Crystal, Symmetry, Method, Excess enthalpy over a mechanical mixture of Imm2 BeHg₄Se₃Te₂ and Imm2 BeHg₄Se₃S₂ [meV per atom]
Be₂Hg₈Se₆TeS₃, C2, DFT (r2SCAN), 5.882